AgCuMgSiSe$_4$ (space group I$\bar{4}$)
functional: PET-OMat-S (machine-learned potential)
compression modulus: 55 GPa

AuInS$_2$ (space group P$\bar{4}$m2)
functional: revPBE0
calculated direct band gap: 0.958 eV